Relaxed structures from a DFT study of N on O's site at the threading edge (a-type) dislocation in ZnO (P63mc)

They can include metastable forms and reference structures, such as a clean host or a free molecule. Learned potentials proposed many of the starting structures, and made any amorphous part.

The defect in the perfect supercell (NO335Zn336, net moment 1 μB), relaxed in r2SCAN:
672
Lattice="17.7938 -19.6126 0 21.0291 19.6126 0 0 0 10.4225" pbc="T T T"
Zn 14.566 -12.147 0.001
Zn 33.981 4.668 0.002
Zn 16.211 -14.961 0.054
O 17.782 -17.75 1.939
O 19.408 -14.93 1.937
O 3.227 1.872 1.947
O 16.155 -14.93 2.021
O 22.645 -14.937 1.955
O 11.327 -12.142 1.976
O 14.559 -12.138 1.979
O 17.79 -12.135 1.967
O 21.035 -12.131 1.964
O 24.267 -12.137 1.962
O 9.708 -9.339 1.971
O 12.942 -9.338 1.972
O 16.175 -9.336 1.973
O 19.412 -9.335 1.966
O 22.651 -9.333 1.965
O 25.884 -9.337 1.964
O 8.088 -6.537 1.967
O 11.323 -6.537 1.969
O 14.557 -6.536 1.97
O 17.792 -6.535 1.968
O 21.029 -6.534 1.966
O 24.267 -6.533 1.966
O 27.501 -6.536 1.965
O 30.735 -6.539 1.965
O 6.468 -3.733 1.964
O 9.704 -3.735 1.966
O 12.938 -3.735 1.967
O 16.174 -3.734 1.967
O 19.41 -3.734 1.967
O 22.647 -3.733 1.966
O 25.883 -3.733 1.966
O 29.118 -3.735 1.966
O 32.352 -3.738 1.966
O 1.613 -0.937 1.956
O 4.848 -0.93 1.96
O 8.084 -0.933 1.963
O 11.319 -0.934 1.965
O 14.555 -0.934 1.966
O 17.792 -0.933 1.966
O 21.028 -0.933 1.967
O 24.264 -0.932 1.967
O 27.5 -0.933 1.968
O 30.735 -0.934 1.968
O 33.968 -0.936 1.966
O 37.201 -0.945 1.964
O 6.463 1.869 1.959
O 9.7 1.867 1.963
O 12.937 1.867 1.965
O 16.173 1.867 1.966
O 19.41 1.867 1.966
O 22.647 1.868 1.967
O 25.883 1.869 1.968
O 29.118 1.869 1.97
O 32.351 1.868 1.973
O 35.582 1.869 1.967
O 8.084 4.67 1.961
O 11.32 4.668 1.963
O 14.556 4.668 1.965
O 17.793 4.668 1.966
O 21.03 4.668 1.967
O 24.266 4.669 1.968
O 27.502 4.67 1.97
O 30.737 4.67 1.973
O 33.969 4.669 1.979
O 9.706 7.472 1.963
O 12.94 7.469 1.964
O 16.176 7.468 1.965
O 19.412 7.469 1.966
O 22.649 7.47 1.967
O 25.885 7.471 1.968
O 29.121 7.471 1.971
O 11.324 10.273 1.965
O 14.559 10.27 1.965
O 17.794 10.269 1.965
O 21.031 10.27 1.966
O 24.267 10.271 1.966
O 27.502 10.273 1.968
O 16.176 13.07 1.965
O 19.412 13.069 1.965
O 22.648 13.072 1.964
O 25.883 13.075 1.965
O 17.792 15.869 1.965
O 21.028 15.871 1.962
O 24.263 15.877 1.962
Zn 14.548 -15.885 2.62
Zn 17.796 -15.879 2.571
Zn 21.021 -15.871 2.566
Zn 12.945 -13.076 2.607
Zn 16.177 -13.061 2.619
Zn 19.413 -13.066 2.58
Zn 22.649 -13.072 2.588
Zn 11.325 -10.273 2.6
Zn 14.559 -10.27 2.603
Zn 17.795 -10.268 2.597
Zn 21.032 -10.264 2.592
Zn 24.266 -10.27 2.591
Zn 27.5 -10.274 2.591
Zn 9.705 -7.471 2.596
Zn 12.94 -7.47 2.598
Zn 16.175 -7.468 2.597
Zn 19.411 -7.467 2.594
Zn 22.648 -7.465 2.593
Zn 25.883 -7.469 2.592
Zn 29.117 -7.472 2.592
Zn 4.851 -4.669 2.591
Zn 8.085 -4.668 2.593
Zn 11.321 -4.669 2.594
Zn 14.556 -4.668 2.595
Zn 17.792 -4.667 2.595
Zn 21.029 -4.666 2.594
Zn 24.265 -4.666 2.594
Zn 27.5 -4.669 2.594
Zn 30.734 -4.671 2.593
Zn 3.231 -1.866 2.587
Zn 6.464 -1.865 2.589
Zn 9.701 -1.866 2.592
Zn 12.937 -1.867 2.593
Zn 16.174 -1.866 2.594
Zn 19.41 -1.866 2.594
Zn 22.646 -1.866 2.594
Zn 25.882 -1.866 2.595
Zn 29.117 -1.868 2.595
Zn 32.351 -1.871 2.594
Zn 35.583 -1.876 2.593
Zn 1.609 0.936 2.567
Zn 4.841 0.939 2.584
Zn 8.08 0.936 2.588
Zn 11.318 0.935 2.591
Zn 14.555 0.934 2.593
Zn 17.792 0.935 2.593
Zn 21.028 0.935 2.594
Zn 24.265 0.935 2.595
Zn 27.5 0.935 2.596
Zn 30.734 0.933 2.598
Zn 33.968 0.93 2.597
Zn 37.199 0.926 2.581
Zn 6.465 3.737 2.586
Zn 9.701 3.735 2.59
Zn 12.938 3.735 2.591
Zn 16.175 3.735 2.593
Zn 19.411 3.735 2.594
Zn 22.648 3.736 2.594
Zn 25.884 3.736 2.596
Zn 29.119 3.736 2.599
Zn 32.352 3.735 2.604
Zn 8.088 6.537 2.589
Zn 11.322 6.536 2.591
Zn 14.558 6.535 2.592
Zn 17.794 6.536 2.593
Zn 21.03 6.536 2.594
Zn 24.267 6.537 2.595
Zn 27.503 6.537 2.597
Zn 30.738 6.537 2.601
Zn 12.94 9.337 2.592
Zn 16.176 9.336 2.592
Zn 19.413 9.337 2.593
Zn 22.649 9.338 2.594
Zn 25.884 9.339 2.595
Zn 29.119 9.339 2.597
Zn 14.557 12.137 2.593
Zn 17.794 12.137 2.592
Zn 21.03 12.138 2.592
Zn 24.266 12.139 2.593
Zn 27.5 12.142 2.594
Zn 16.173 14.937 2.593
Zn 19.411 14.938 2.591
Zn 22.648 14.94 2.59
Zn 21.028 17.739 2.589
O 21.032 -15.877 4.545
O 1.62 0.929 4.546
O 14.565 -15.879 4.598
O 17.802 -15.882 4.55
O 12.947 -13.078 4.586
O 16.182 -13.079 4.597
O 19.413 -13.065 4.557
O 22.649 -13.073 4.566
O 11.326 -10.275 4.579
O 14.561 -10.278 4.583
O 17.795 -10.271 4.575
O 21.031 -10.266 4.57
O 24.266 -10.271 4.569
O 27.5 -10.273 4.57
O 9.706 -7.472 4.575
O 12.941 -7.473 4.577
O 16.175 -7.471 4.576
O 19.411 -7.468 4.572
O 22.648 -7.466 4.571
O 25.883 -7.469 4.571
O 29.117 -7.472 4.571
O 4.852 -4.67 4.569
O 8.086 -4.669 4.571
O 11.322 -4.67 4.573
O 14.557 -4.669 4.574
O 17.792 -4.668 4.573
O 21.028 -4.666 4.572
O 24.265 -4.666 4.572
O 27.5 -4.668 4.572
O 30.734 -4.671 4.572
O 3.234 -1.869 4.565
O 6.467 -1.867 4.568
O 9.702 -1.868 4.57
O 12.938 -1.868 4.572
O 16.174 -1.867 4.572
O 19.41 -1.866 4.572
O 22.646 -1.865 4.572
O 25.883 -1.865 4.573
O 29.117 -1.867 4.573
O 32.351 -1.87 4.572
O 35.584 -1.874 4.57
O 4.847 0.936 4.564
O 8.083 0.934 4.567
O 11.319 0.934 4.57
O 14.556 0.934 4.571
O 17.792 0.935 4.572
O 21.029 0.935 4.573
O 24.265 0.936 4.573
O 27.501 0.936 4.574
O 30.737 0.934 4.576
O 33.971 0.932 4.576
O 37.199 0.926 4.558
O 6.469 3.736 4.564
O 9.703 3.735 4.568
O 12.939 3.735 4.57
O 16.175 3.735 4.571
O 19.412 3.736 4.572
O 22.648 3.736 4.573
O 25.885 3.737 4.574
O 29.122 3.737 4.577
O 32.359 3.737 4.583
O 8.088 6.538 4.567
O 11.323 6.536 4.569
O 14.558 6.536 4.57
O 17.794 6.536 4.571
O 21.031 6.536 4.572
O 24.267 6.537 4.573
O 27.503 6.537 4.576
O 30.739 6.537 4.58
O 12.94 9.337 4.57
O 16.176 9.337 4.571
O 19.413 9.337 4.571
O 22.649 9.338 4.572
O 25.885 9.338 4.573
O 29.12 9.339 4.576
O 14.557 12.138 4.571
O 17.794 12.137 4.571
O 21.03 12.138 4.571
O 24.266 12.139 4.571
O 27.501 12.14 4.573
O 16.174 14.938 4.571
O 19.411 14.938 4.569
O 22.647 14.94 4.568
O 21.029 17.74 4.567
Zn 17.793 -17.752 5.169
Zn 16.195 -14.953 5.206
Zn 19.417 -14.939 5.169
Zn 22.643 -14.943 5.189
Zn 11.328 -12.142 5.208
Zn 14.564 -12.144 5.217
Zn 17.8 -12.138 5.207
Zn 21.032 -12.136 5.19
Zn 24.266 -12.139 5.194
Zn 9.708 -9.339 5.204
Zn 12.944 -9.34 5.207
Zn 16.178 -9.338 5.204
Zn 19.413 -9.335 5.2
Zn 22.65 -9.335 5.197
Zn 25.883 -9.338 5.197
Zn 8.088 -6.537 5.2
Zn 11.324 -6.538 5.202
Zn 14.558 -6.537 5.202
Zn 17.793 -6.535 5.201
Zn 21.029 -6.534 5.199
Zn 24.266 -6.534 5.198
Zn 27.5 -6.536 5.198
Zn 30.735 -6.539 5.198
Zn 6.469 -3.734 5.197
Zn 9.704 -3.735 5.199
Zn 12.939 -3.735 5.2
Zn 16.174 -3.735 5.2
Zn 19.41 -3.734 5.2
Zn 22.646 -3.733 5.199
Zn 25.883 -3.734 5.199
Zn 29.118 -3.736 5.199
Zn 32.352 -3.738 5.199
Zn 1.616 -0.932 5.19
Zn 4.848 -0.931 5.192
Zn 8.084 -0.933 5.196
Zn 11.319 -0.934 5.198
Zn 14.556 -0.934 5.199
Zn 17.792 -0.933 5.199
Zn 21.028 -0.933 5.2
Zn 24.264 -0.932 5.2
Zn 27.5 -0.933 5.201
Zn 30.735 -0.934 5.201
Zn 33.969 -0.937 5.2
Zn 37.204 -0.94 5.191
Zn 3.227 1.872 5.187
Zn 6.464 1.869 5.192
Zn 9.701 1.868 5.196
Zn 12.937 1.867 5.197
Zn 16.174 1.867 5.199
Zn 19.41 1.868 5.199
Zn 22.647 1.868 5.2
Zn 25.883 1.869 5.201
Zn 29.119 1.868 5.203
Zn 32.355 1.867 5.205
Zn 35.59 1.861 5.208
Zn 8.085 4.67 5.194
Zn 11.321 4.668 5.196
Zn 14.557 4.668 5.198
Zn 17.793 4.668 5.199
Zn 21.03 4.669 5.199
Zn 24.266 4.669 5.201
Zn 27.503 4.67 5.203
Zn 30.74 4.669 5.207
Zn 33.976 4.668 5.218
Zn 9.706 7.471 5.196
Zn 12.94 7.469 5.197
Zn 16.176 7.469 5.198
Zn 19.412 7.469 5.199
Zn 22.648 7.47 5.2
Zn 25.885 7.471 5.201
Zn 29.121 7.471 5.204
Zn 11.324 10.273 5.197
Zn 14.558 10.27 5.198
Zn 17.794 10.27 5.198
Zn 21.03 10.27 5.198
Zn 24.266 10.272 5.199
Zn 27.502 10.273 5.201
Zn 16.176 13.07 5.198
Zn 19.412 13.071 5.197
Zn 22.648 13.072 5.197
Zn 25.883 13.075 5.198
Zn 17.793 15.871 5.197
Zn 21.029 15.873 5.195
Zn 24.263 15.877 5.195
O 17.792 -17.766 7.137
O 19.429 -14.93 7.137
O 16.221 -14.968 7.194
O 22.647 -14.94 7.168
O 14.574 -12.154 7.196
O 11.332 -12.145 7.187
O 17.794 -12.141 7.185
O 21.036 -12.131 7.167
O 24.268 -12.137 7.172
O 9.71 -9.341 7.182
O 12.947 -9.345 7.186
O 16.176 -9.339 7.183
O 19.411 -9.336 7.178
O 22.651 -9.333 7.175
O 25.884 -9.337 7.175
O 8.089 -6.538 7.179
O 11.325 -6.54 7.181
O 14.558 -6.538 7.181
O 17.792 -6.536 7.179
O 21.029 -6.534 7.177
O 24.266 -6.533 7.176
O 27.501 -6.536 7.177
O 30.735 -6.539 7.177
O 6.469 -3.734 7.176
O 9.704 -3.736 7.177
O 12.939 -3.736 7.178
O 16.174 -3.735 7.179
O 19.41 -3.734 7.178
O 22.646 -3.733 7.178
O 25.883 -3.733 7.178
O 29.118 -3.735 7.178
O 32.352 -3.737 7.177
O 1.616 -0.937 7.169
O 4.849 -0.931 7.172
O 8.084 -0.933 7.174
O 11.32 -0.934 7.176
O 14.556 -0.934 7.177
O 17.792 -0.934 7.178
O 21.028 -0.933 7.178
O 24.265 -0.932 7.178
O 27.501 -0.932 7.179
O 30.735 -0.933 7.18
O 33.969 -0.935 7.178
O 37.202 -0.945 7.168
O 3.226 1.873 7.168
O 6.464 1.869 7.171
O 9.701 1.867 7.174
O 12.937 1.867 7.176
O 16.174 1.867 7.177
O 19.41 1.867 7.178
O 22.647 1.868 7.178
O 25.884 1.869 7.18
O 29.12 1.869 7.181
O 32.355 1.868 7.183
O 35.59 1.868 7.186
O 8.086 4.67 7.173
O 11.321 4.668 7.175
O 14.557 4.668 7.176
O 17.793 4.668 7.177
O 21.03 4.668 7.178
O 24.267 4.669 7.179
O 27.505 4.669 7.182
O 30.745 4.668 7.186
O 33.991 4.665 7.197
O 9.707 7.472 7.174
O 12.941 7.469 7.176
O 16.176 7.468 7.176
O 19.413 7.469 7.177
O 22.649 7.469 7.178
O 25.886 7.47 7.18
O 29.123 7.47 7.183
O 11.324 10.273 7.176
O 14.559 10.27 7.176
O 17.794 10.269 7.176
O 21.031 10.27 7.177
O 24.267 10.271 7.178
O 27.503 10.272 7.18
O 16.176 13.07 7.176
O 19.412 13.07 7.176
O 22.648 13.071 7.176
O 25.883 13.074 7.177
O 17.792 15.869 7.175
O 21.029 15.87 7.173
O 24.264 15.875 7.174
Zn 14.585 -15.878 7.823
Zn 17.85 -15.908 7.82
Zn 21.027 -15.87 7.796
Zn 12.948 -13.078 7.819
Zn 16.19 -13.096 7.823
Zn 19.421 -13.072 7.793
Zn 22.649 -13.071 7.795
Zn 11.327 -10.275 7.812
Zn 14.565 -10.281 7.813
Zn 17.796 -10.273 7.808
Zn 21.032 -10.267 7.801
Zn 24.266 -10.27 7.802
Zn 27.5 -10.273 7.802
Zn 9.706 -7.472 7.807
Zn 12.942 -7.475 7.809
Zn 16.176 -7.471 7.808
Zn 19.411 -7.468 7.806
Zn 22.648 -7.466 7.803
Zn 25.883 -7.469 7.803
Zn 29.117 -7.472 7.804
Zn 4.852 -4.67 7.803
Zn 8.086 -4.669 7.804
Zn 11.322 -4.671 7.806
Zn 14.557 -4.669 7.806
Zn 17.792 -4.668 7.806
Zn 21.028 -4.667 7.805
Zn 24.265 -4.666 7.804
Zn 27.5 -4.668 7.805
Zn 30.734 -4.671 7.804
Zn 3.233 -1.869 7.798
Zn 6.465 -1.865 7.801
Zn 9.701 -1.868 7.803
Zn 12.937 -1.867 7.804
Zn 16.174 -1.867 7.805
Zn 19.41 -1.866 7.805
Zn 22.646 -1.865 7.805
Zn 25.883 -1.865 7.806
Zn 29.118 -1.867 7.806
Zn 32.352 -1.87 7.806
Zn 35.586 -1.875 7.802
Zn 1.61 0.931 7.796
Zn 4.843 0.938 7.796
Zn 8.081 0.935 7.8
Zn 11.318 0.934 7.803
Zn 14.555 0.934 7.804
Zn 17.792 0.934 7.805
Zn 21.029 0.935 7.805
Zn 24.265 0.936 7.806
Zn 27.502 0.935 7.807
Zn 30.737 0.934 7.808
Zn 33.972 0.932 7.808
Zn 37.209 0.924 7.793
Zn 6.468 3.737 7.798
Zn 9.703 3.735 7.801
Zn 12.939 3.735 7.803
Zn 16.175 3.735 7.804
Zn 19.412 3.735 7.805
Zn 22.649 3.736 7.806
Zn 25.886 3.736 7.807
Zn 29.124 3.736 7.809
Zn 32.364 3.735 7.814
Zn 8.089 6.538 7.8
Zn 11.323 6.536 7.802
Zn 14.558 6.535 7.803
Zn 17.794 6.536 7.804
Zn 21.031 6.536 7.805
Zn 24.267 6.537 7.806
Zn 27.504 6.537 7.808
Zn 30.741 6.537 7.812
Zn 12.941 9.337 7.803
Zn 16.176 9.336 7.803
Zn 19.413 9.337 7.804
Zn 22.649 9.337 7.805
Zn 25.885 9.338 7.806
Zn 29.12 9.339 7.809
Zn 14.557 12.138 7.803
Zn 17.794 12.137 7.803
Zn 21.03 12.138 7.803
Zn 24.266 12.139 7.804
Zn 27.501 12.141 7.806
Zn 16.174 14.938 7.803
Zn 19.411 14.938 7.802
Zn 22.647 14.94 7.801
Zn 21.027 17.739 7.796
O 14.579 -15.87 9.803
N 17.792 -15.876 9.779
O 21.006 -15.852 9.777
O 12.947 -13.077 9.797
O 16.18 -13.093 9.803
O 22.654 -13.067 9.774
O 19.434 -13.021 9.771
O 11.326 -10.275 9.79
O 14.562 -10.28 9.792
O 17.792 -10.266 9.786
O 21.037 -10.251 9.779
O 24.268 -10.268 9.78
O 27.501 -10.274 9.781
O 9.706 -7.472 9.786
O 12.941 -7.474 9.787
O 16.174 -7.469 9.787
O 19.41 -7.465 9.784
O 22.65 -7.46 9.781
O 25.883 -7.468 9.782
O 29.117 -7.472 9.782
O 4.851 -4.668 9.781
O 8.085 -4.668 9.783
O 11.321 -4.67 9.784
O 14.556 -4.669 9.785
O 17.792 -4.667 9.784
O 21.028 -4.665 9.783
O 24.265 -4.664 9.783
O 27.5 -4.668 9.783
O 30.733 -4.671 9.783
O 3.227 -1.863 9.777
O 6.461 -1.862 9.78
O 9.7 -1.867 9.782
O 12.937 -1.867 9.783
O 16.173 -1.866 9.784
O 19.41 -1.866 9.784
O 22.646 -1.865 9.784
O 25.883 -1.865 9.784
O 29.117 -1.867 9.784
O 32.349 -1.87 9.784
O 35.574 -1.887 9.779
O 1.585 0.939 9.777
O 4.83 0.946 9.775
O 8.076 0.937 9.779
O 11.316 0.934 9.781
O 14.555 0.934 9.783
O 17.792 0.935 9.783
O 21.029 0.935 9.784
O 24.265 0.936 9.784
O 27.501 0.936 9.786
O 30.735 0.935 9.787
O 33.965 0.932 9.787
O 37.171 0.886 9.772
O 6.459 3.739 9.777
O 9.7 3.735 9.78
O 12.937 3.735 9.781
O 16.175 3.735 9.782
O 19.412 3.736 9.783
O 22.649 3.736 9.784
O 25.886 3.737 9.786
O 29.123 3.737 9.788
O 32.363 3.737 9.793
O 8.09 6.537 9.778
O 11.323 6.535 9.78
O 14.558 6.535 9.782
O 17.794 6.535 9.782
O 21.031 6.536 9.783
O 24.268 6.537 9.784
O 27.504 6.538 9.787
O 30.74 6.537 9.79
O 12.94 9.336 9.781
O 16.176 9.336 9.782
O 19.413 9.336 9.782
O 22.649 9.337 9.783
O 25.885 9.338 9.784
O 29.12 9.339 9.787
O 14.556 12.136 9.782
O 17.793 12.136 9.782
O 21.031 12.137 9.782
O 24.267 12.139 9.782
O 27.5 12.142 9.784
O 16.17 14.933 9.781
O 19.41 14.935 9.781
O 22.649 14.938 9.78
O 21.026 17.733 9.775
Zn 17.728 -17.735 10.366
Zn 19.369 -14.889 10.365
Zn 22.636 -14.935 10.4
Zn 11.328 -12.142 10.421
Zn 17.794 -12.134 10.409
Zn 21.052 -12.115 10.409
Zn 24.27 -12.136 10.406
Zn 9.708 -9.339 10.415
Zn 12.945 -9.342 10.416
Zn 16.175 -9.335 10.417
Zn 19.412 -9.334 10.409
Zn 22.655 -9.326 10.409
Zn 25.886 -9.336 10.408
Zn 8.088 -6.536 10.411
Zn 11.324 -6.538 10.413
Zn 14.557 -6.536 10.414
Zn 17.792 -6.534 10.412
Zn 21.029 -6.533 10.41
Zn 24.268 -6.531 10.41
Zn 27.501 -6.536 10.41
Zn 30.735 -6.539 10.409
Zn 6.467 -3.731 10.408
Zn 9.703 -3.734 10.41
Zn 12.938 -3.735 10.411
Zn 16.174 -3.734 10.411
Zn 19.41 -3.733 10.411
Zn 22.646 -3.733 10.41
Zn 25.884 -3.732 10.411
Zn 29.118 -3.735 10.411
Zn 32.351 -3.738 10.41
Zn 37.195 -0.967 10.409
Zn 1.606 -0.931 10.401
Zn 4.843 -0.924 10.404
Zn 8.081 -0.932 10.407
Zn 11.318 -0.933 10.409
Zn 14.555 -0.934 10.41
Zn 17.791 -0.933 10.411
Zn 21.028 -0.932 10.411
Zn 24.264 -0.932 10.411
Zn 27.5 -0.932 10.412
Zn 30.735 -0.934 10.412
Zn 33.969 -0.937 10.41
Zn 3.205 1.884 10.391
Zn 6.455 1.87 10.403
Zn 9.697 1.867 10.407
Zn 12.935 1.867 10.409
Zn 16.173 1.867 10.41
Zn 19.41 1.868 10.411
Zn 22.647 1.868 10.411
Zn 25.883 1.869 10.412
Zn 29.118 1.869 10.414
Zn 32.351 1.868 10.417
Zn 35.584 1.865 10.409
Zn 8.081 4.669 10.405
Zn 11.319 4.667 10.407
Zn 14.556 4.667 10.409
Zn 17.793 4.668 10.41
Zn 21.03 4.669 10.411
Zn 24.267 4.669 10.412
Zn 27.504 4.67 10.414
Zn 30.742 4.669 10.417
Zn 9.707 7.471 10.407
Zn 12.94 7.469 10.409
Zn 16.176 7.468 10.409
Zn 19.412 7.469 10.41
Zn 22.649 7.47 10.411
Zn 25.885 7.471 10.412
Zn 29.121 7.471 10.415
Zn 11.324 10.272 10.409
Zn 14.558 10.269 10.409
Zn 17.794 10.268 10.409
Zn 21.031 10.27 10.41
Zn 24.267 10.272 10.411
Zn 27.502 10.274 10.412
Zn 16.174 13.067 10.41
Zn 19.412 13.068 10.409
Zn 22.648 13.072 10.409
Zn 25.882 13.077 10.409
Zn 17.789 15.861 10.409
Zn 21.029 15.867 10.406
Zn 24.262 15.881 10.406
